Simulation summary

Calculations on the etch step (*Si)SiHF2 → *SiH + SiF2(g) (SiF2 leaving) on mono-H-terminated Si(111), one H per top-layer Si (1.15 nm² cell) with HSE06-D3(BJ)//r2SCAN+rVV10 (remark: not checked against measurements) yield a reaction energy to the adsorbed products, before desorption of 1.53 eV. With r2SCAN ΔSCF, we obtain for the metal atom (of those within 4 Å) whose 1s level changes most at interstitial H (charge +1) in low-density a-InGaZnO4 model with ρ = 5.24 g·cm⁻³ (remark: not checked against measurements; a learned potential made the glass; without the cell's charged background, about 0.2 eV higher per unit of positive charge; some sites include a lasting rearrangement of the glass) an avg. ΔBE(Zn 2p) (4 sites bonded to 3 O, vs. mean Zn BE of the defect-free film) of 0.60 eV and an avg. ΔBE(Zn 2p) (10 sites bonded to 4 O, vs. mean Zn BE of the defect-free film) of 0.29 eV. With ωB97X-D3(BJ), we obtain for gaseous HfI(NMe2)3⁺ (doublet, cation of: tris(dimethylamido)iodohafnium) a widest angle at hafnium between two Hf–N bonds of 114 deg. With PBEsol, we obtain for a single Ir adatom on monolayer h-BN (unreacted with the surface) (remark: the same calculation in r2SCAN+rVV10 missed its lab check) a −E_ads, relative to the free atom (positive for stable adsorption) of 1.63 eV. With detailed balance with unit sticking on rev-vdW-DF2, we obtain for CH3C(CH2)CH3 on the (111) surface of copper (remark: this method missed its lab check on binding energies) a log10 of the thermal desorption rate constant k_des in s⁻¹ at 200 °C of 10.9, a log10 of the thermal desorption rate constant k_des in s⁻¹ at 300 °C of 11.7 and a log10 of the thermal desorption rate constant k_des in s⁻¹ at 400 °C of 12.2. With PBEsol, we obtain for the band of the bend of OH bonded to three In (the lower in wavenumber of 2 such; one mode per cell) at the reacting site after the step O-H* + MoO2Cl2 → O-MoO2Cl* + HCl on hydroxyl-bearing (111) face of In2O3 (bixbyite structure) with 3.4 OH per nm² in bridging sites (1.8 nm² cell) (remark: such values missed their lab check in r2SCAN+rVV10; noisy force constants; the product may have lower forms) a harmonic frequency of 545 cm⁻¹. Calculations on interstitial H near the interface of h-BN on monolayer MoS2 (0.5 Å into the h-BN from interface 1, bonded to 1 N at charge +1, bonded to 1 S at charge -1, Fermi level at the VBM of monolayer MoS2, against H2 molecules) with HISS (remark: one site in one model; includes a wider rearrangement of the stack; not converged with the cell's size; not checked against measurements) yield an E_f (q = -1) of 3.53 eV. Calculations on the reaction O-[C3H9Si]* + MoCl5 → O-MoCl4* + [C3H9Si]Cl at a full inhibitor layer of (dimethylamino)trimethylsilane (bound by SiMe3(NMe2) + H* → SiC3H9* + C2H7N; 2.8 per nm²), less one molecule per cell, on amorphous SiO2 with 4.1 OH per nm² (1.45 nm² cell) with r2SCAN+rVV10 (remark: an unconfirmed saddle; one patch of a glass that a learned potential made; the slab has a lower form) yield a Bader net atomic charge of the reacting O at the saddle point of -1.47 e, a Bader net atomic charge of the reacting Si at the saddle point of 2.84 e, a Bader net atomic charge of the reacting Mo at the saddle point of 2.22 e and a Bader net atomic charge of the reacting Cl at the saddle point of -0.52 e.